Simulation summary

Ni5Pd3Ag2 (C2, #5) was studied in r²SCAN+rVV10 (remark: doubtful: it includes the strain energy of another functional's geometry), where its ΔE_mix vs. Immm Pd4Ag and Immm Ni4Ag equals 39.13 meV atom⁻¹.